Simulation summary

Q: What does r2SCAN+rVV10//rev-vdW-DF2 give for the NH3* + O* → NH2* + OH* step on the (110) surface of RhAl with mixed Al/Rh termination (remark: the same calculation in rev-vdW-DF2 missed its lab check)?
A: The E_act vs. separately adsorbed reactants is 0.89 eV.

Q: What does r2SCAN+rVV10 give for rhodium cluster (n = 3) on a monolayer MoTe2 support (remark: this method missed its lab check; reactions weren't searched for, so a lower one may exist)?
A: The energy of a surface-bond-breaking form relative to the ground-state intact form is -2.26 eV.

Task: estimate the optB88-vdW//rev-vdW-DF2 result for MoF3 adsorbed on the Mo(321) surface (remark: the same calculation in rev-vdW-DF2 missed its lab check; some starts fell apart, so it may be short-lived).
Answer: adsorption energy E_ads (negative = bound) -5.12 eV and reaction energy of formation from solid molybdenum, gaseous HF and gaseous H2 -3.95 eV

Q: What does LAK on r2SCAN geometries give for an O atom (bonded to 1 In, 1 Ga and 1 Zn; 2.82 Å from the defect) at an O vacancy holding two H (charge +2; as one H on metal and a hydroxyl; the missing O was bonded to 1 In, 1 Ga and 2 Zn; nearest metals Ga at 1.8 Å, Zn at 2.1 Å, In at 2.5 Å, Zn at 2.9 Å and Zn at 3.5 Å) in non-crystalline In–Ga–Zn oxide with [In]:[Ga]:[Zn] = 4:2:3 (remark: such values missed their lab check; a learned potential made the glass)?
A: The ¹⁷O quadrupole coupling constant (C_Q) is 4.70 MHz.

Task: estimate the r2SCAN + a Boltzmann size-effect model result for NiAs-type NiBi in P63/mmc ((10-10) top surface, current along [-12-10], single crystal with fully diffuse surfaces) (remark: not checked against measurements; its bulk resistivity comes from a calculation that missed its lab check).
Answer: thin-film resistivity at 295 K and 5 nm thickness 16.1 μΩ cm, thin-film resistivity at 295 K and 10 nm thickness 13.0 μΩ cm and thin-film resistivity at 295 K and 20 nm thickness 11.2 μΩ cm

Task: estimate the RPBE//rev-vdW-DF2 result for the decomposition of SiCl3CH3* to CH3* + SiCl3* on the Si-terminated (10-11) facet of hexagonal-phase MoSi2 (remark: the reactant is unbound in this method, so this means little).
Answer: activation energy from the adsorbed reactant 2.30 eV

Task: estimate the transition-state theory on optB88-vdW//r2SCAN+rVV10 (no better than guessing on published processes) result for the initial uptake of HfCl4 after the inhibitor acetic acid (100 Pa; a layer with a one-molecule gap in each cell wherever it stays, which leaves SiOCH with none) on clean Cu(111) vs. SiOCH modelled as methylated a-SiO2 with 2.8 Si-CH3/nm² and 1.4 OH/nm² (at 10 Pa precursor) (remark: r2SCAN+rVV10 missed its lab check on sticking probabilities; first steps on ideal surfaces, not a film's selectivity; one patch of a glass that a learned potential made; the limits are for a further step that takes 1 s or no time; the slab may have a lower form; this approach missed its lab check on selectivity; uptake on Cu(111) is rough).
Answer: lower estimate of log10 of the relative uptake rate, Cu(111) vs. SiOCH, at T = 350 °C -2.4 and upper limit of log10 of the uptake rate on Cu(111) over that on SiOCH at 350 °C 1.1

Task: estimate the CCSD(T)//ωB97X-D3(BJ) result for the gas-phase dissociative ionization e⁻ + SiH3(dmae) → SiH2(dmae) + H⁺ + 2 e⁻ (dmae: 2-dimethylaminoethoxo) (remark: not checked against measurements).
Answer: thermochemical threshold Eth(0 K) 17.46 eV

Task: estimate the PBEsol ΔSCF on r2SCAN geometries result for the In_Sn–V_O center in rutile tin(IV) oxide in P42/mnm (charge +1, atom: Sn with 5 O at 1.95 to 2.04 Å, 2.3 Å from the defect) (remark: such values missed their lab check, which had only other elements).
Answer: Sn 3d core-level binding energy shift from the defect-free crystal 0.78 eV

Task: estimate the DD-RSH-CAM result for a La_Be center in wurtzite beryllium monoxide (remark: this charge state isn't settled).
Answer: minimum La–O interatomic distance in charge state -1 2.21 Å, magnitude of the La displacement from its lattice site for defect charge -1 0.24 Å, minimum La–O interatomic distance in charge state -2 2.19 Å, magnitude of the La displacement from its lattice site for defect charge -2 0.35 Å, minimum La–O interatomic distance in charge state -3 2.21 Å and magnitude of the La displacement from its lattice site for defect charge -3 0.34 Å

Task: estimate the r2SCAN meta-GGA result for delta-Pd2Al3 in P-3m1 (r2SCAN structure).
Answer: G/A (ballistic) across (0001) 0.433 ×10¹⁵ S/m², G/A (ballistic) across (10-10) 0.551 ×10¹⁵ S/m², G/A (ballistic) across (11-20) 0.543 ×10¹⁵ S/m² and G/A (ballistic) across (10-11) 0.523 ×10¹⁵ S/m²

Task: estimate the r2SCAN+rVV10 result for a surface Ru atom (bonded to 6 Al and 4 Ru, and to N of the adsorbate; 0.2 Å above the adsorbate-free surface's top heavy atom; one of 2 alike) beside intact adsorbed SiMe2(NMe2)2 on clean (110)-oriented RuAl surface (θ = 1.00 nm⁻²).
Answer: min. Ru-Al bond distance 2.58 Å, longest Ru-Al bond distance 2.69 Å, minimum Ru–Ru bond length 2.97 Å, upper end of the Ru–Ru bond-length range 3.11 Å and Ru–N bond length to the adsorbate 2.35 Å